Simulation summary

hexagonal Hf4SiC2As [P-6m2], at the lattice parameters of Ti4SiC2As
functional: HSE
DOS near EF (about ±0.2 eV): 0.244 states/eV per atom

orthorhombic ordered Sr0.5Ca0.5SnO3 [Amm2]
functional: rigid-ion Morse (force field)
volume per atom: 13 Å³ per atom